Computed values

When a film of β-SiB$_3$(010) on tetragonal CuGaS$_2$(103), coincidence cell 2 is calculated with r²SCAN+rVV10 with HSE06 band edges, the VBO (film relative to the substrate) is 0.0686 eV and the CBO (film relative to the substrate) is 0.0742 eV.
When hexagonal Sr(0001) deposited on cubic FeSi(100) is calculated with r²SCAN+rVV10, the closest atomic contact across the interface is 2.83 Å and the interface dipole Δ is -1.88 eV.
When cubic MgS(100) deposited on spinel MgSc$_2$S$_4$(100), coincidence cell 2 is calculated with r²SCAN+rVV10, the work of separation is 0.414 J/m², the closest atomic contact across the interface is 2.51 Å and the interface dipole Δ is -1.11 eV.
When rhombohedral SrCN$_2$(01-12) deposited on rhombohedral AgScO$_2$(0001) is calculated with r²SCAN+rVV10, the work of separation is 1.00 J/m², the closest atomic contact across the interface is 2.14 Å and the interface dipole Δ is -0.460 eV.
When a film of hexagonal GaN(0001)A on hexagonal GaS(0001), coincidence cell 2 is calculated with r²SCAN+rVV10 with HSE06 band edges, the VBO (film relative to the substrate) is -1.81 eV and the CBO (film relative to the substrate) is -0.885 eV.
When orthorhombic Nb$_5$B$_6$(010) deposited on cubic SrSe(100) is calculated with r²SCAN+rVV10 (remark: this method failed a lab check: work of separation), the work of separation is 1.17 J/m².
We ran r²SCAN+rVV10 on Fm-3m Au(100) on I4/mcm Ba3TiS5(001) (remark: this method failed a lab check: work of separation) and found that its work of separation is 1.07 J/m².
When AlGaAs$_2$(110) contacted by NiGe is calculated with r²SCAN with HSE06 band edges (remark: this method failed a lab check: a barrier's change between two contacts on one III–V crystal; this method failed a lab check: a barrier's change between two nitrides or other such compounds on Si or Ge), the φ$_{Bn}$ is 0.878 eV and the φ$_{Bp}$ is 0.861 eV.